cubic TiMnFeAl(210) in F-43m, no. 216 | r²SCAN | γ_surf 2.11 J m⁻²
monoclinic AuIrO4 in C2/c, no. 15 | r²SCAN | E_f -0.38 eV atom⁻¹
ScZr2NbFe8 in R3m, (10-14) surface | r2SCAN+rVV10 | γ_surf 2.72 J m⁻²
cubic Sc4C3(310) in I-43d, no. 220 | r2SCAN+rVV10 (remark: may be polar) | γ_surf 2.16 J m⁻²
orthorhombic Ca3Co5AlSi6 in Imm2, no. 44 | r²SCAN | D_calc 4.42 g cm⁻³ | cohesive energy of the solid 4.56 eV atom⁻¹ | DOS(E_F) 0.403 per eV per atom
monoclinic CaCuO2 in C2, no. 5 | r2SCAN+U | shear modulus μ 28 GPa | Young's modulus of elasticity 76 GPa
GeSiSe4 in C2/m | r2SCAN+rVV10 | E_f -0.40 eV atom⁻¹
rhombohedral YZn2MoO6 in R-3m, no. 166 | r²SCAN | E_f -2.20 eV atom⁻¹